reduced-density amorphous InGaZnO$_{4}$ (ρ = 5.24 g cm⁻³), In atom (bonded to 6 O; 2.82 Å from the defect) at interstitial H (charge -1; as a hydroxyl; nearest metals In at 2.5 Å, In at 2.7 Å, Zn at 2.8 Å, In at 2.8 Å and In at 3.1 Å) | DFT (r2SCAN) (remark: such values missed their lab check, which had only other elements; a learned potential made the glass; metals trap two of the electrons, and in HSE06 such forms are almost never as stable as charge +1; includes a lasting rearrangement of the glass) | ¹¹⁵In quadrupolar coupling constant C_Q -218 MHz | asymmetry parameter η of the electric field gradient tensor 0.89
monoclinic HfO$_{2}$ in P2$_{1}$/c, C in an interstitial position (C$_{i}$), spin magnetic moments of 0 and 1 μB in charge states +2 and +1, respectively | DFT (r2SCAN) (remark: from an extrapolated curve; such barriers missed their lab check, and real ones can be far lower) | classical barrier to electron trapping by the defect in charge state +2, from configuration-coordinate curves 0.11 eV
adsorbate-free Cu (111) facet, F atom (bonded to C; one of 6 alike) of intact adsorbed hexafluoroacetylacetone (enol), θ = 1.14 nm⁻² | PBEsol ΔSCF on r²SCAN+rVV10 geometries (remark: its lab check passed, but had no case like this) | F 1s core-level binding energy (CLBE, Fermi-level reference, aligned to one measured peak) 687.27 eV
structurally distorted (100)-oriented cubic TaN with a bare surface, surface Ta atom (bonded to 3 N, and to N of the adsorbate; level with the adsorbate-free surface's top heavy atom) beside reacted NF3 (split into N (on Ta) and 3 × F (on Ta)), θ = 0.65 nm⁻² | r²SCAN ΔSCF on r²SCAN+rVV10 geometries (remark: its lab check passed, but had no case like this; the thin slab distorts; the surface is metastable, as it has a lower form; the slab is probably too thin, so it may be 0.4 eV off; other products may be lower) | ΔBE(Ta 4f7/2) vs. the substrate peak -0.31 eV | Ta 4f7/2 core-level shift excluding final-state screening, relative to the same line of the substrate -0.61 eV | Ta 4f7/2 final-state shift vs. the substrate line 0.30 eV
hydroxylated monoclinic ZrO$_{2}$($\bar{1}$11) surface (4.5 bridging OH/nm²), surface O atom (bonded to 2 H and Zr; donating an H bond to O; 0.9 Å above the adsorbate-free surface's top heavy atom) beside reacted acetic acid (split into C2H3O2 (on Zr) and H (on O)), θ = 0.75 nm⁻² | HSE06 ΔSCF on r²SCAN+rVV10 geometries (remark: its lab check passed, but had no case like this; other products may be lower) | O 1s BE (vs. E$_{vac}$ of the adsorbate-free surface, one-point calibration to experiment) 538.00 eV | ΔBE(O 1s) vs. the substrate peak 3.37 eV
3C-SiC in F$\bar{4}$3m, B-B pair (BC–BSi), energetically preferred configuration in each charge state | DFT (r2SCAN) (remark: one charge would lose its carrier to a band; not checked against measurements) | (+/0) charge transition level above the VBM -0.11 eV | rate of change with pressure of E$_{T}$ − E$_{V}$ for the (+1/0) level 3 meV/GPa | linear pressure coefficient of E$_{CBM}$ − ε(+1/0) -6 meV/GPa
amorphous Al2O3 with 7.2 OH per nm², full inhibitor layer of methanesulfonic acid (bound by MeSO3H + OH* → CH3SO3* + H2O), 1.11 nm² cell, 3.6 molecules per nm² | r²SCAN+rVV10 (remark: one patch of a glass that a learned potential made; the slab has a lower form) | mean d_O-Al at the adsorbate-surface interface 1.83 Å | mean charge of a molecule's largest adsorbed fragment from Bader analysis -0.87 e | Δμ per cell vs. the uninhibited surface (positive for positive end outward) -0.02 e Å
Al vacancy on Al/Sc-terminated C15 Al2Sc(110), unreconstructed, termination with the lowest surface energy | RPBE + transition-state theory with r²SCAN vibrations (remark: the same calculation in r2SCAN missed its lab check on pure metals' adatoms; its lowest form is Al vacancy plus Al on Sc's site plus Sc on Al's site; uses lower magnetic states in which it wasn't relaxed; this ideal face wouldn't be stable in equilibrium) | log10 of the in-plane defect diffusivity perpendicular to [$\bar{1}$10] in cm²/s at 300 °C -18.3 | log10 of the surface diffusion coefficient for mass transport times layer thickness, δD_s in cm³/s, at 100 °C across [$\bar{1}$10] for the stoichiometric crystal -45.6 | log10 of the surface diffusion coefficient for mass transport times layer thickness, δD_s in cm³/s, at 300 °C across [$\bar{1}$10] for the stoichiometric crystal -32.4 | log10 of the surface diffusion coefficient for mass transport times layer thickness, δD_s in cm³/s, at 400 °C across [$\bar{1}$10] for the stoichiometric crystal -28.7
bare (110) face of tungsten, p-toluidine adsorbed, in-plane cell area 1.13 nm² | r²SCAN+rVV10 | adsorption-induced change in cell dipole moment, positive with the positive end outward 0.83 e Å | adsorbate-induced work function shift -1.34 eV | zero-point energy correction to the adsorption energy -0.06 eV | harmonic adsorption entropy at 250 °C and 1 bar -235 J/(mol K)
tetragonal (P42/nmc) ZrO2 with Y on 12.5% of the cation sites and compensating vacancies on 3.12% of the O sites, with the dopants filling adjacent cation planes in turn, normal to the polar phase's a axis, fully relaxed Zr$_{28}$Y$_{4}$O$_{62}$ supercell | DFT (PBEsol) (remark: the same calculation in r2SCAN+rVV10 missed its lab check; the tetragonal cell is distorted, and is tetragonal only on average) | mean strain-clamped static permittivity, electronic plus ionic 41.0 | smallest principal value of ε$_{r}$^S (static) 26.1 | intermediate principal static κ at fixed strain 38.5 | highest principal static relative permittivity at constant strain 58.3
(2×2)-O_hcp/Ru(0001) at θ_O = 0.25, Si atom (bonded to N and 3 C) of intact adsorbed SiMe3(NMe2), θ = 0.99 nm⁻² | r²SCAN ΔSCF on r²SCAN+rVV10 geometries (remark: not checked against measurements; the hole is probably overscreened in this small cell) | core-level Si 2p3/2 binding-energy shift (relative to Si bonded to N and 3 C in gaseous SiMe3(NMe2), after adding the adsorbate-free surface's work function) 0.01 eV | final-state (screening) part of the Si 2p3/2 shift (relative to Si bonded to N and 3 C in gaseous SiMe3(NMe2), after adding the adsorbate-free surface's work function) -1.70 eV
α-quartz SiO$_{2}$(0001) surface with 9.7 F atoms/nm², etch step (*O)2SiF2 + H2O(g) → (*O)SiF2(OH) + *OH (H2O breaking the Si-O back bond), A$_{cell}$ = 1.44 nm² | transition-state theory on HSE06-D3(BJ)//r²SCAN+rVV10 with a ωB97M-V cluster correction (remark: r2SCAN+rVV10 missed its lab check on barriers; a higher saddle may lie on the way) | decadic logarithm of the barrier-crossing frequency per vacant site in s⁻¹ from the gas at 1 Torr and 25 °C -13.5 | decadic logarithm of the barrier-crossing frequency per vacant site in s⁻¹ from the gas at 1 Torr and 250 °C -6.9 | decadic logarithm of the barrier-crossing frequency per vacant site in s⁻¹ from the gas at 1 Torr and 600 °C -3.3 | log10 of the rate constant in s⁻¹ for reaction from the adsorbed state at 25 °C -8.4 | log10 of the rate constant in s⁻¹ for reaction from the adsorbed state at 250 °C 0.0 | log10 of the rate constant in s⁻¹ for reaction from the adsorbed state at 600 °C 4.4
gas-phase reaction GeCl(NMe2)3 → Ge(NMe2)3 + Cl | a collision-limit estimate on PBE0-D3(BJ) (remark: not checked against measurements) | upper bound on log10(k∞/s⁻¹) at 200 °C -27.8 | upper bound on log10(k∞/s⁻¹) at 300 °C -20.0 | upper bound on log10(k∞/s⁻¹) at 400 °C -14.5
bare, unpassivated (110) NiAl, C atom (bonded to 3 H and N; one of 2 alike) of intact adsorbed SiH3(NMe2), θ = 1.08 nm⁻² | PBEsol ΔSCF on r²SCAN+rVV10 geometries (remark: its lab check passed, but had no case like this) | C 1s core-level binding energy (CLBE, Fermi-level reference, aligned to one measured peak) 285.86 eV
amorphous phase of In-Ga-Zn-O with 1:4:1 cation stoichiometry, O atom (of a hydroxyl; neighbours Ga at 1.92 Å (which has 5 O), Ga at 2.02 Å (4 O); H at 0.969 Å; 0.97 Å from the defect) at interstitial H (charge -1; as a hydroxyl; nearest metals Ga at 2.4 Å, Ga at 2.5 Å, Ga at 2.9 Å, In at 3.1 Å and Ga at 3.3 Å) | LAK on r²SCAN geometries (remark: such values missed their lab check; a learned potential made the glass; metals trap two of the electrons, and in HSE06 such forms are almost never as stable as charge +1) | C_Q(¹⁷O) -7.13 MHz | asymmetry parameter η of the electric field gradient tensor 0.71
elementary step CH$_{3}$CH$_{2}$CH$_{2}$* + * → CH$_{3}$CH$_{2}$CH* + H* on Mo(321) | optB88-vdW//rev-vdW-DF2 (remark: not checked against measurements) | ΔE of reaction with adsorbates at infinite separation -0.04 eV